hcp Zn (P63/mmc), (10-10) surface, 13.7 Å film
functional: PBE+D3
surface formation energy: 1.07 J/m2
lab value: Zn (hcp, P63/mmc): mean surface energy 0.8 J/m²

Li2VAlO4 (Pmmn), (100)-oriented surface, 6.1 Å film
functional: PBEsol
surface formation energy: 0.73 J/m2

Y3Ru (Pnma), (010)-oriented surface, 9.1 Å film
functional: PW91
remark: doubtful: it includes the strain energy of another functional's geometry
surface formation energy: 1.10 J/m2

HfTiSi2 (Pmc21), (010) surface, 5.1 Å film
functional: PBE
surface formation energy: 2.32 J/m2

Co2GeSi (P21), (001) surface, 13.5 Å film
functional: MACE-MPA-0 (machine-learned potential)
surface formation energy: 1.73 J/m2

LaSO (Cmce), (110)-oriented surface, 8.2 Å film
functional: PBE
surface formation energy: 0.82 J/m2

SnGeSiN4 (P21/m), (100)-oriented surface, 14.2 Å film
functional: PBE+D3(BJ)
remark: doubtful: it includes the strain energy of another functional's geometry
surface formation energy: 2.02 J/m2

Zr3NbC4 (R-3m), (11-20)-oriented surface, 4.9 Å film
functional: SevenNet-0 (machine-learned potential)
surface formation energy: 3.10 J/m2

chalcopyrite copper indium diselenide, (110)-oriented surface, 4.2 Å film
functional: PBEsol
remark: doubtful: it includes the strain energy of another functional's geometry
surface formation energy: 0.36 J/m2

SrCu2O3 (Pmmn), (100)-oriented surface, 8.0 Å film
functional: PBE
surface formation energy: 0.71 J/m2

CdZnSeTe (R3m), (11-20)-oriented surface, 8.6 Å film
functional: PBEsol
surface formation energy: 0.33 J/m2

layered hexagonal aluminum nitride (P63/mmc), (0001)-oriented surface, 8.4 Å film
functional: PET-OMat-S (machine-learned potential)
surface formation energy: 0.75 J/m2

delta′-dititanium nitride, (001)-oriented surface, 8.9 Å film
functional: PBE
surface formation energy: 1.88 J/m2

HfMoN2 (P-6m2), (11-20) surface, 7.2 Å film
functional: PET-OMAD-S (machine-learned potential)
surface formation energy: 1.31 J/m2

Si2CGe (R3m), (11-20)-oriented surface, 6.8 Å film
functional: PBEsol
remark: doubtful: it includes the strain energy of another functional's geometry
surface formation energy: 0.75 J/m2

TaMo2 (Fmmm), (110)-oriented surface, 6.6 Å film
functional: AM05
remark: doubtful: it includes the strain energy of another functional's geometry
surface formation energy: 3.59 J/m2

TaNbN2 (Imm2), (100)-oriented surface, 8.7 Å film
functional: LDA
surface formation energy: 3.53 J/m2

rock-salt yttrium monoxide, (001)-oriented surface, 9.6 Å film
functional: PBE
surface formation energy: 0.74 J/m2

L10 NiFe (P4/mmm), (101)-oriented surface, 16.5 Å film
functional: PBE
surface formation energy: 2.14 J/m2

α-sodium disulfide (P-62m), (10-10)-oriented surface, 4.4 Å film
functional: PET-OMAD-S+D3(BJ) (machine-learned potential)
surface formation energy: 0.68 J/m2

MgZnO2 (P3m1), (11-20)-oriented surface, 8.2 Å film
functional: PET-OMat-S (machine-learned potential)
surface formation energy: 1.13 J/m2

PtGe4 (P4/nbm), (001)-oriented surface, 9.7 Å film
functional: PET-MAD-S 1.6 (machine-learned potential)
surface formation energy: 0.67 J/m2

TaNbAsP (Imm2), (010)-oriented surface, 6.8 Å film
functional: PET-OMat-S (machine-learned potential)
surface formation energy: 2.32 J/m2

PdSn4 (Ccce), (001) surface, 12.8 Å film
functional: PET-OMAD-S (machine-learned potential)
surface formation energy: 0.76 J/m2